Q: What does r2SCAN give for Cu diffusion along the coincidence interface of Ru(0001) with β-Si3N4(0001) (near-coincidence 25:3 cell, rotated through 30°, Si₃N₄ layer under 2.6% and 2.6% in-plane strain) (remark: this method missed its lab check; an idealized interface)?
A: The diffusion barrier of the Cu_RuV_Ru pair along [21̄1̄0] is 2.28 eV, the diffusion barrier of the Cu_RuV_Ru pair along [011̄0] is 2.28 eV, the copper interstitial or interstitialcy migration barrier in the [21̄1̄0] direction is 2.37 eV and the copper interstitial or interstitialcy migration barrier in the [011̄0] direction is 2.37 eV.

Q: What does r2SCAN give for Cu diffusing along the (112̄2)[11̄00] STGB of hcp Ru (remark: this method missed its lab check)?
A: The diffusion barrier of the Cu_RuV_Ru pair along [11̄00] is 1.88 eV and the diffusion barrier of the Cu_RuV_Ru pair along [112̄3̄] is 1.31 eV.

Q: What does r2SCAN give for Cu diffusion along the coincidence interface of Ru(0001) with Al-terminated α-Al2O3(0001) (near-coincidence 3:1 cell, rotated through 30°, Al₂O₃ layer under -1.6% and -1.6% in-plane strain) (remark: this method missed its lab check; an idealized interface; the cell's two interfaces act on each other across the thin layer)?
A: The diffusion barrier of the Cu_RuV_Ru pair along [21̄1̄0] is 2.21 eV, the diffusion barrier of the Cu_RuV_Ru pair along [011̄0] is 2.21 eV, the copper interstitial or interstitialcy migration barrier in the [21̄1̄0] direction is 1.31 eV and the copper interstitial or interstitialcy migration barrier in the [011̄0] direction is 1.31 eV.